With r2SCAN+rVV10, we obtain for the (10-17) surface of Mg2SeS [R-3m] a VBM depth below vacuum of 5.2 eV. Calculations on PbLaSn2GeP3S12 [P1] with SCAN yield a calculated density of 3.93 g/cm3. With r2SCAN, we obtain for HoBO3 [R-3c, No. 167] a volume of 12 A^3/atom. With r2SCAN, we obtain for Fe2CoIr [Fm-3m, No. 225] a bulk elastic modulus of 215 GPa. With r2SCAN+rVV10, we obtain for InS [R-3m, No. 166] a calculated Kane energy parameter of the lowest vertical band-to-band transition of 2.69 eV. With PBEsol, we obtain for Zr5CoSb3 [P63/mcm, No. 193] a volume of 20 A^3/atom. Experiment gives GeAsSe (Pnna) a density of 5.03 g/cm³ (X-ray density, X-ray diffraction). With HSE06+D3, we obtain for GeAsSe [Pnna, No. 52] a calculated minimum direct band gap of 2.06 eV, a calculated density of 5.22 g/cm3 and an energy above the lowest-energy combination of other phases of -6 meV atom⁻¹. With GW (G0W0 from r2SCAN), we obtain for ScH3 [R-3c] a calculated band gap Eg of 3.0 eV. With r2SCAN, we obtain for Cr2SiTe4 [Fd-3m, No. 227] a volume of 27 A^3/atom. With r2SCAN+U, we obtain for LiCu3Ti2O6 [P63/mcm, No. 193] (remark: without LO-TO splitting) a highest Γ-point phonon frequency of 772 cm^-1. With r2SCAN+rVV10, we obtain for Pd2P3S [Pbcn, No. 60] a magnetic moment per atom of 0.0 μB per atom. Calculations on ordered Sn0.5Ge0.5Te [P63mc, No. 186] with HSE06 yield a calculated band gap Eg of 0.6 eV. With r2SCAN, we obtain for BaAgInTe2 [R3m, No. 160] a magnetic moment per atom of 0.0 μB per atom. With strained cells' stresses (r2SCAN), we obtain for Cu3HgZn2GaSiTe8 [P222, No. 16] a longitudinal modulus M passed to AMSET of 86 GPa. Calculations on Ga2Al6P6S3 [Cmc21, No. 36] with r2SCANh yield an electronic dielectric constant of 6.37, a lowest zone-centre optical mode frequency of 55 cm^-1 and a highest optical phonon frequency for q → 0 including the nonanalytic term of 555 cm^-1. Calculations on TaBP2O9 [I-4c2, No. 120] with HSE06 yield a calculated band gap Eg of 5.2 eV. Calculations on GaAlN2 [Pmn21] with r2SCAN+rVV10 yield a magnetic moment per atom of 0.0 μB per atom. With r2SCAN, we obtain for LaTiN2 [Pnma, No. 62] a magnetic moment per atom of 0.0 μB per atom. With r2SCAN with spin-orbit coupling, we obtain for ZnGeAs2 [P-42c] an E_inv (r2SCAN, negative for inverted bands) of 0.09 eV. With HSE06, we obtain for BeXeF2 [C2221, No. 20] a calculated band gap Eg of 7.1 eV. With Boltzmann equation in PET-MAD, on a structure that the potential relaxed and DFT didn't, we obtain for TiSn7O16 [Cmmm, No. 65] (temperature: 300) a relative weight of the four-phonon channel in the scattering of phonons that carry heat, from MLIP-based Boltzmann transport at 300 K of 3.8 %, a Λ50 at 300 K (phonon BTE, MLIP) of 67.7 nm, a 300 K lattice thermal conductivity (LTC) along a from the Peierls–Boltzmann equation using a machine-learned potential of 23.59 W m-1 K-1, a BTE-calculated LTC along the b axis at 300 K using a machine-learning force field (MLFF) of 21.07 W m-1 K-1 and a κL,c(300 K) from MLIP + phonon BTE of 28.07 W m-1 K-1. Calculations on Ge2MoN4 [P63/mmc] with r2SCAN yield a magnetic moment per atom of 0.0 μB per atom. With r2SCAN, we obtain for BaSnS3 [Pnma, No. 62] (carriers: electrons, per-atom: 0.05) a r2SCAN superconducting Tc for n-type doping of 0.05 electrons/atom of 3.3 K, a r2SCAN superconducting transition temperature from anisotropic theory with 0.05 added electrons per atom of 3.1 K, an EPC constant λ at an n-type doping level of 0.05 electrons/atom (r2SCAN) of 0.57 and a logarithmic average phonon frequency ω_log at a doping of 0.05 electrons per atom in r2SCAN of 16.6 meV. Calculations on La3Cu3Sb4 [I-43d] (temperature: 300, bands: hse06, carriers: electrons, doping: 19) with perturbation theory (r2SCAN) yield a clamped-ion permittivity ε∞ used for AMSET transport calculations of 21.7.